Simulation summary

formula  space group  system  method  result
Tl2BaS2  R-3m, No. 166  -  r2SCAN+rVV10  theoretical least direct gap 1.98 eV
Zr14OsSb  R-3m  -  DFT-r2SCAN  density 7.40 g/cm³; cohesive energy 5.73 eV/atom; states at Fermi level 1.026 per eV per atom
half-Heusler LiMgP  F-43m  -  DFT-r2SCAN  density 1.93 g/cm³; energy above competing phases -89 meV/atom; cohesive energy 3.13 eV/atom
Na3TbTl4  R32, No. 155  -  DFT-r2SCAN  energy above competing phases -7 meV/atom; states at Fermi level 0.42 per eV per atom
Hg2Sb4O5Br4  P21/c, No. 14  -  r2SCAN with independent particles and HSE06's gap, at long wavelengths  long-wave birefringence by independent particles 0.251; long-wave refractive index by independent particles 2.15
1T-ZrTe2  P-3m1  -  isotropic Eliashberg theory in PBEsol  superconducting temperature by isotropic Eliashberg theory 0.2 K
InAsTe3  R3m  -  r2SCAN+rVV10  energy of formation -0.2 eV per atom
SrAlSnH  P3m1, No. 156  temperature: 600, doping: 20  a constant relaxation time in r2SCAN with spin-orbit coupling  Seebeck coefficient with 10²⁰ electrons per cm³ at 600 K from the bands alone -218 μV/K; Seebeck coefficient with 10²⁰ holes per cm³ at 600 K from the bands alone 126 μV/K
CaMgPt  Pnma, No. 62  -  DFT-r2SCAN  volume 22 Å³ per atom
ScNiP  P-6m2, No. 187  -  r2SCAN, from the optical spectrum  plasma energy of the free electrons 4.42 eV
AgErTe2  P-421m, No. 113  -  derived from strained cells' stresses (PBEsol)  speed of longitudinal sound 3.2 km/s
Cu4HgTe4  Immm, No. 71  -  r2SCAN+rVV10  energy of formation 0.0 eV per atom